{"compound": "Ta2GaC MAX phase", "system": "+2% biaxial strain in the (0001) plane", "method": "HSE06", "calculated band gap [eV]": 0.00}
{"compound": "ullmannite-type IrBiSe", "system": "+1.6% uniaxial strain along [111]", "method": "HSE06", "calculated band gap [eV]": 1.14}